DFT results

r²SCAN on r²SCAN+rVV10 geometries gives reacted ClF3 (split into ClFO (with O from the slab, with no bond to the surface) and 2 × F (on Al)) on a-Al2O3 with OH coverage of 7.2 nm⁻² (θ = 0.90 nm⁻²) (remark: one small patch, and a learned potential made the glass; the surface is metastable, as it has a lower form; other products may be lower) a shift of the vacuum level by the adsorbate (relative to the adsorbate-free surface) of 0.28 eV.
r²SCAN on r²SCAN+rVV10 geometries gives reacted HfCl4 (split into Cl3Hf (on Si) and Cl (on Si)) on bare Si(111), with adatoms and rest atoms (2×2) (θ = 0.65 nm⁻²) (remark: the real surface's full reconstruction is left out; other products may be lower) a shift of the vacuum level by the adsorbate (relative to the adsorbate-free surface) of 0.43 eV.
r²SCAN on r²SCAN+rVV10 geometries gives reacted Al(NMe2)3 (turned into C6H20AlN3 (with H2 from the slab, on O)) on a-SiO2 with OH coverage of 4.1 nm⁻² (θ = 0.69 nm⁻²) (remark: one small patch, and a learned potential made the glass; the surface is metastable, as it has a lower form; other products may be lower) a shift of the vacuum level by the adsorbate (relative to the adsorbate-free surface) of -0.78 eV.
r²SCAN on r²SCAN+rVV10 geometries predicts that intact adsorbed WF6 on clean monoclinic HfO2(-111) surface (θ = 0.76 nm⁻²) (remark: at best metastable, as a reacted form is lower) has a shift of the vacuum level by the adsorbate (relative to the adsorbate-free surface) of 0.83 eV.
r²SCAN on r²SCAN+rVV10 geometries gives intact adsorbed SiHCl3 on amorphous Si3N4 slab terminated by NH2 (4.3 nm⁻²) and NH (4.3 nm⁻²) (θ = 0.86 nm⁻²) (remark: one small patch, and a learned potential made the glass; the surface is metastable, as it has a lower form) a shift of the vacuum level by the adsorbate (relative to the adsorbate-free surface) of 1.11 eV.
r²SCAN on r²SCAN+rVV10 geometries predicts that reacted NF3 (split into NO (with O from the slab, on O), F (on In and Zn) and 2 × F (on Ga)) on bare amorphous InGaZnO4 substrate (θ = 0.86 nm⁻²) (remark: one small patch, and a learned potential made the glass; other products may be lower) has a shift of the vacuum level by the adsorbate (relative to the adsorbate-free surface) of -0.11 eV.
r²SCAN on r²SCAN+rVV10 geometries predicts that reacted SiMe3(NMe2) (turned into C5H16NSi (with H from the slab, with no bond to the surface)) on hydroxylated anatase TiO2(001), with 4.7 terminal OH per nm² (coverage 0.78 per nm²) (remark: the real surface's full reconstruction is left out; other products may be lower) has a shift of the vacuum level by the adsorbate (relative to the adsorbate-free surface) of -1.62 eV.
r²SCAN on r²SCAN+rVV10 geometries predicts that reacted acetylacetone (enol) (split into C5H7O2 (on Zr) and H (on O)) on bare monoclinic ZrO2(-111) (coverage 0.75 per nm²) (remark: other products may be lower) has a shift of the vacuum level by the adsorbate (relative to the adsorbate-free surface) of -0.69 eV.